Computed values

formula; symmetry; case; method; mean distance from the Ag site to its 10 nearest neighbours [Å]
Co2Ag; I4/mcm; using the Co2Cu cell parameters; PBEsol; 2.397